Formula & Space group & System & Method & Remark & Result & experimental value \\
\hline
monoclinic Ge3As2P & #12 & - & HSE06 & - & calculated electronic band gap 0.99 eV & - \\
monoclinic Ba24Sr11CuO36 & #6 & - & r2SCAN0 & the magnetic order is undecided & max. atomic moment 0.71 Bohr magnetons; saturation magnetization 0.01 T & - \\
orthorhombic ordered In2Se0.5S2.5 & #59 & - & r2SCAN & - & magnetic moment 0.00 μ_B/atom & - \\
monoclinic TiSeCl & #11 & - & r2SCAN+rVV10 & - & calculated density 4.11 g/cm^3; decomposition energy (negative if stable) 42 meV per atom; E_coh per atom 4.59 eV/atom; N(E_F) 0.26 per eV per atom & - \\
CdI2-type IrTe2 & - & - & r2SCAN+D4 & - & modulus of rigidity (G) 26 GPa; Young's modulus (Y) 69 GPa & - \\
PbS3 & P21/m & (001) surface & band alignment in G0W0 (on r2SCAN's bands) & from the mean of two faces 0.6 eV apart & G₀W₀ ionisation potential (IP) 5.22 eV; E_vac − E_CBM (G_0W_0) 4.39 eV; height of the G0W0 conduction band minimum above the proton reduction level at pH 7 -0.36 eV; hole driving force for water oxidation (G0W0, pH 7) -0.04 eV; limiting overpotential available for splitting neutral water at the most stable facet from one-shot GW -0.36 eV & - \\
triclinic Ce2Ag5CdTe6 & #1 & - & r2SCAN+rVV10 & - & calculated density 6.98 g/cm^3; decomposition energy (negative if stable) 115 meV per atom; E_coh per atom 3.55 eV/atom & - \\
orthorhombic SrAu2GeSe4 & #20 & - & r2SCAN+rVV10 & - & modulus of rigidity (G) 12 GPa; Young's modulus (Y) 32 GPa & - \\
AgTa3O8 & P21/c & - & r2SCAN & - & calculated density 8.64 g/cm^3; decomposition energy (negative if stable) 14 meV per atom; E_coh per atom 6.85 eV/atom & - \\
triclinic Sc17Mo3TcO36 & #1 & - & r2SCAN & - & calculated density 4.46 g/cm^3; decomposition energy (negative if stable) 24 meV per atom; E_coh per atom 6.78 eV/atom & - \\
monoclinic Ag4SnSe5 & #14 & - & r2SCAN+rVV10 & - & E_form -0.14 eV/atom & - \\
tetragonal W2B & #140 & (001) face & the study of adsorption in HSE06 (starting from r2SCAN's structures) & - & ΔE_O* (HSE06) -1.858 eV & - \\
tetragonal Fe3Co4 & #139 & - & r2SCAN & - & E_form -0.08 eV/atom & - \\
tetragonal LiPb3 & #139 & - & RPBE & −0.92 eV on another face & OH adsorption energy (RPBE) -0.25 eV & - \\
orthorhombic YMoN2 & #62 & dilute limit of Se doping & r2SCAN & - & N-site substitutional solution enthalpy of Se 1.82 eV; ΔH_sol(Se on N site) at saturation 3.68 eV; change in supercell volume on replacing one nitrogen atom with selenium 15.5 Å3 & - \\
tetragonal ZnNiGeO4 & #91 & element: O & r2SCAN+U & - & energy to create one oxygen vacancy on a crystal facet 2.72 eV & - \\
orthorhombic K2Zn3Se4 & #72 & (001) face & r2SCAN+rVV10 & - & ionization potential (IP) 3.09 eV & - \\
ZnInAlS4 & P21/m & - & r2SCAN+rVV10 & - & V/N 21.3 A^3/atom & - \\
Pt7InGe2 & I4/mmm & (116) surface & the study of adsorption in BEEF-vdW (on RPBE's structures) & - & standard deviation of the hydrogen adsorption energy over the BEEF-vdW ensemble 0.09 eV; Bayesian error estimate for the OOH adsorption energy (BEEF-vdW) 0.32 eV; BEEF-vdW ensemble uncertainty in the adsorption energy difference between H and OOH 0.30 eV & - \\
cubic Al8Sb7N & #216 & - & r2SCAN & - & V/N 26.3 A^3/atom & - \\
triclinic BaPb2(SO4)3 & #1 & - & r2SCAN & - & calculated density 5.65 g/cm^3; decomposition energy (negative if stable) 2 meV per atom; E_coh per atom 4.69 eV/atom & - \\
rhombohedral NaBiS2 & #166 & (10-14) face & r2SCAN+rVV10 & - & specific surface energy 0.40 J/m² & - \\
monoclinic LaIn3I6 & #14 & (011) face & r2SCAN+rVV10 & - & specific surface energy 0.17 J/m² & - \\
SrLaScO4 & Cmc21 & (101) surface & r2SCAN & - & specific surface energy 1.06 J/m² & - \\
rhombohedral ordered Hg0.5Cd0.5Te & #160 & interstitial silver atom & r2SCAN+rVV10 & - & binding energy of a single interstitial Ag atom -1.21 eV; relaxation volume of one Ag interstitial 19.5 Å3; change in the cell's net magnetic moment due to a single silver interstitial 0.00 Bohr magnetons & - \\
Pt2Si & I4/mmm & - & r2SCAN+rVV10 & - & calculated density 15.13 g/cm^3; decomposition energy (negative if stable) -74 meV per atom; E_coh per atom 6.44 eV/atom; N(E_F) 0.23 per eV per atom & density 15.196 g/cm³ (α, ZrH2 type, at 34 at.% Si, X-ray density) \\
trigonal Ta2NiSe4 & #164 & (0001) face & r2SCAN+rVV10 & - & work function Φ 5.36 eV & - \\
tetragonal La5PTe4 & #139 & - & r2SCAN & - & E_form -1.83 eV/atom & - \\
hexagonal RbZnP & #194 & (11-22) face & r2SCAN & - & specific surface energy 0.45 J/m² & - \\
BiNbO4 & P-1 & - & r2SCAN & - & calculated density 7.36 g/cm^3; decomposition energy (negative if stable) 8 meV per atom; E_coh per atom 5.64 eV/atom & BiNbO4 (phase not stated): density 7.297 g/cm³ (from XRD lattice parameters) \\
tetragonal SrNi2Ge2 & #139 & (001) face, nonmagnetic calculation & r2SCAN & - & specific surface energy 1.08 J/m² & - \\
Zn2SnSiAs4 & I-4 & - & r2SCAN & - & magnetic moment 0.00 μ_B/atom & - \\